## clean Rh(111), surface Rh atom (bonded to 9 Rh, and to Br of the adsorbate; 0.1 Å above the adsorbate-free surface's top heavy atom; one of 3 alike) beside intact adsorbed SiBr4, at a coverage of 1.01/nm²
RPBE ΔSCF on r2SCAN+rVV10 geometries results
remark: its lab check passed, but had no case like this; at best metastable, as a reacted form is lower
Rh 3d5/2 core-level binding energy relative to E_F (calibrated against one experimental peak): 306.84 eV
Rh 3d5/2 relative binding energy (substrate line set to zero): -0.38 eV